crystal; symmetry; case; functional; result
ordered GeSe0.25S0.75; P-1; Au_{i}, chemically ordered alloy; r2SCAN+rVV10; "Q_Bader(Au), q = +1 -0.16 e; Q_Bader(Au), q = -1 -0.29 e"
hexagonal GeO2; -; Au_{i}; r²SCAN; "Q_Bader(Au), q = +3 1.28 e; Q_Bader(Au), q = +2 0.96 e; Q_Bader(Au), q = +1 0.49 e; Q_Bader(Au), q = -1 0.05 e"
ordered ZnSe0.25S0.75; P-43m; Au_{Zn}, chemically ordered alloy; r²SCAN; Q_Bader(Au), q = -1 0.11 e